{"formula": "S substituting for Si at the (131) twin boundary in C54 TiSi2", "case": "substituting for Si 1.5 Å from the boundary plane, one solute atom per 0.73 nm², with a the shortest axis and c the longest", "xc": "r2SCAN meta-GGA", "remark": "not checked against measurements", "E_seg vs. substitutional solute in bulk TiSi₂ (E_seg < 0: segregation favored) [eV]": -0.24}